First-principles data

Within r²SCAN+rVV10, KCaBi (P4/nmm) is found to have a crystal density of 3.99 g/cm3, a signed distance to the hull of all other phases (positive above) of 9 meV atom⁻¹ and an atomization energy per atom of 2.76 eV per atom.

Within r²SCAN+rVV10, SrGeAs2 (I-42d) is found to have a mean atomic volume of 26.3 Å³ per atom.

Within r²SCAN+rVV10, Lu2MgRh (Fm-3m) is found to have a formation energy from the elements of -0.43 eV per atom.

Within r²SCAN, from the optical spectrum, Pt3CuAl8 (Pm-3m) is found to have an intraband plasma energy ħω_p of 7.17 eV.